DFT results

| formula | symmetry | system | functional | remark | result | observed |
|---|---|---|---|---|---|---|
| rock salt PbTe | Fm-3m, no. 225 | Ru<sub>Pb</sub> defect, 1 in 16 | r2SCAN meta-GGA | - | theoretical widest band gap in the vicinity of the Fermi level 0.516 eV; theoretical HOMO-LUMO gap 0.516 eV | undoped PbTe (rock-salt, Fm-3m): band gap = 0.3 eV |
| Ga<sub>2</sub>Al<sub>5</sub>Sb<sub>7</sub> | R3m, no. 160 | v<sub>Ga</sub>[0] defect (site 2 of 2), 42-atom cell, from the pure elements | r2SCAN meta-GGA | doubtful | E<sub>form</sub> 2.69 eV | - |